Computed values

an isolated pair of neutral F and Na atoms, lowest electronic state found, spin-unrestricted
functional: scalar-relativistic r2SCAN
net number of unpaired electrons at 0.5 Å: 0.00
net number of unpaired electrons at 0.6 Å: 0.00
net number of unpaired electrons at 0.7 Å: 0.00
net number of unpaired electrons at 0.8 Å: 0.00
net number of unpaired electrons at 0.9 Å: 0.00
net number of unpaired electrons at 1.1 Å: 0.00